Computed values

formula & symmetry & case & functional & transition level above valence band (+3/+2) [eV] & transition level below conduction band (+3/+2) [eV] & transition level above valence band (+2/+1) [eV] & transition level below conduction band (+2/+1) [eV] & transition level above valence band (+1/-1) [eV] & transition level below conduction band (+1/-1) [eV] \\
\hline
anti-Ruddlesden-Popper Ca4Sb2O & I4/mmm & Sb on O's site & HSE06 & 0.74 & 0.80 & 0.76 & 0.78 & 0.78 & 0.76 \\